Simulation summary

[r2SCAN+rVV10] zero-dimensional perovskite Cs4SnBr6: mean on site force constant (Cs) = 27 N/m, mean on site force constant (Sn) = 62 N/m, mean on site force constant (Br) = 30 N/m
[r²SCAN] Ca3GeO4Cl2 [Pnma]: mean on site force constant (Ca) = 113 N/m, mean on site force constant (Ge) = 599 N/m, mean on site force constant (O) = 219 N/m, mean on site force constant (Cl) = 55 N/m
[r²SCAN] LiIO4 [P2_1/c]: mean on site force constant (Li) = 45 N/m, mean on site force constant (I) = 1003 N/m, mean on site force constant (O) = 244 N/m
[r²SCAN] CoCr2Se3S [Cm]: mean on site force constant (Co) = 67 N/m, mean on site force constant (Cr) = 162 N/m, mean on site force constant (Se) = 134 N/m, mean on site force constant (S) = 149 N/m
[r²SCAN] AuGa [Pnma]: mean on site force constant (Au) = 91 N/m, mean on site force constant (Ga) = 90 N/m
[r²SCAN] chalcopyrite CuAlSe2: mean on site force constant (Cu) = 61 N/m, mean on site force constant (Al) = 168 N/m, mean on site force constant (Se) = 151 N/m
[r²SCAN] Zn2GeF8 [C2/m]: mean on site force constant (Zn) = 160 N/m, mean on site force constant (Ge) = 585 N/m, mean on site force constant (F) = 149 N/m
[r2SCAN+rVV10] SrCaZnSbP [Cmc2_1]: mean on site force constant (Sr) = 74 N/m, mean on site force constant (Ca) = 59 N/m, mean on site force constant (Zn) = 100 N/m, mean on site force constant (Sb) = 100 N/m, mean on site force constant (P) = 106 N/m
[r2SCAN+rVV10] CaYAgTe3 [Pnma]: mean on site force constant (Ag) = 54 N/m, mean on site force constant (Ca) = 47 N/m, mean on site force constant (Y) = 102 N/m, mean on site force constant (Te) = 85 N/m
[r²SCAN] Zr3Ni4Bi4 [I-42m]: mean on site force constant (Zr) = 169 N/m, mean on site force constant (Ni) = 127 N/m, mean on site force constant (Bi) = 155 N/m
[r²SCAN] RbInP2O7 [P2_1/c]: mean on site force constant (Rb) = 36 N/m, mean on site force constant (In) = 288 N/m, mean on site force constant (P) = 1029 N/m, mean on site force constant (O) = 363 N/m
[r²SCAN] Cu2BS3 [Cc]: mean on site force constant (Cu) = 99 N/m, mean on site force constant (B) = 203 N/m, mean on site force constant (S) = 202 N/m
[r²SCAN] La2WO6 [Pmn21]: mean on site force constant (La) = 188 N/m, mean on site force constant (W) = 666 N/m, mean on site force constant (O) = 199 N/m
[r²SCAN] Na2SeO4 [Fddd]: mean on site force constant (Na) = 49 N/m, mean on site force constant (Se) = 976 N/m, mean on site force constant (O) = 261 N/m
[r²SCAN] CaCuF5 [C2/c]: mean on site force constant (Ca) = 139 N/m, mean on site force constant (Cu) = 411 N/m, mean on site force constant (F) = 121 N/m
[r2SCAN+rVV10] K2MgSn2S6 [C2/m]: mean on site force constant (K) = 36 N/m, mean on site force constant (Mg) = 78 N/m, mean on site force constant (Sn) = 180 N/m, mean on site force constant (S) = 114 N/m
[r2SCAN+rVV10] Sr4AsPBr2 [P2/m]: mean on site force constant (Sr) = 74 N/m, mean on site force constant (As) = 98 N/m, mean on site force constant (P) = 94 N/m, mean on site force constant (Br) = 31 N/m
[r²SCAN] double perovskite Ba2InSbO6: mean on site force constant (Ba) = 107 N/m, mean on site force constant (In) = 268 N/m, mean on site force constant (Sb) = 565 N/m, mean on site force constant (O) = 170 N/m
[r²SCAN] ScTi2N3 [Immm]: mean on site force constant (Sc) = 281 N/m, mean on site force constant (Ti) = 191 N/m, mean on site force constant (N) = 226 N/m
[r²SCAN] Ca2Sb2O7 [Imma]: mean on site force constant (Ca) = 108 N/m, mean on site force constant (Sb) = 608 N/m, mean on site force constant (O) = 231 N/m
[r²SCAN] PrPdZn [P-62m]: mean on site force constant (Pr) = 86 N/m, mean on site force constant (Pd) = 66 N/m, mean on site force constant (Zn) = 52 N/m
[r²SCAN] hexagonal Dy(OH)3: mean on site force constant (Dy) = 244 N/m, mean on site force constant (O) = 377 N/m, mean on site force constant (H) = 285 N/m
[r²SCAN] Li3Ba2NbN4 [C2/c]: mean on site force constant (Li) = 69 N/m, mean on site force constant (Ba) = 93 N/m, mean on site force constant (Nb) = 594 N/m, mean on site force constant (N) = 175 N/m
[r²SCAN] Au3SbS3 [R3c]: mean on site force constant (Au) = 115 N/m, mean on site force constant (Sb) = 118 N/m, mean on site force constant (S) = 163 N/m
[r2SCAN+rVV10] AgCN4H4 [P-1]: mean on site force constant (Ag) = 73 N/m, mean on site force constant (C) = 824 N/m, mean on site force constant (N) = 683 N/m, mean on site force constant (H) = 248 N/m
[r2SCAN+rVV10] Mg2CdTeSe2 [Cmc2_1]: mean on site force constant (Mg) = 93 N/m, mean on site force constant (Cd) = 82 N/m, mean on site force constant (Te) = 104 N/m, mean on site force constant (Se) = 110 N/m
[r2SCAN+U] V2O3F [Amm2]: mean on site force constant (V) = 347 N/m, mean on site force constant (O) = 211 N/m, mean on site force constant (F) = 119 N/m
[r²SCAN] NaSr3RuO6 [R-3c]: mean on site force constant (Na) = 81 N/m, mean on site force constant (Sr) = 122 N/m, mean on site force constant (Ru) = 553 N/m, mean on site force constant (O) = 158 N/m
[r2SCAN+U+rVV10] MoF5 [Pbcm]: mean on site force constant (Mo) = 783 N/m, mean on site force constant (F) = 177 N/m
[r2SCAN+U] YBiFe2O6 [R3]: mean on site force constant (Y) = 192 N/m, mean on site force constant (Bi) = 179 N/m, mean on site force constant (Fe) = 241 N/m, mean on site force constant (O) = 161 N/m
[r2SCAN+rVV10] In2AlSb3 [I-4m2]: mean on site force constant (In) = 117 N/m, mean on site force constant (Al) = 119 N/m, mean on site force constant (Sb) = 136 N/m
[r²SCAN] RbZn2(BO3)Br2 [R32]: mean on site force constant (Rb) = 30 N/m, mean on site force constant (Zn) = 175 N/m, mean on site force constant (B) = 627 N/m, mean on site force constant (O) = 351 N/m, mean on site force constant (Br) = 52 N/m